DFT results

DFT-PBE run on Ba₂F₂IBr (No. 99), 1 + 1 superlattice (remark: doubtful) finished: lattice constant c = 8.235 Å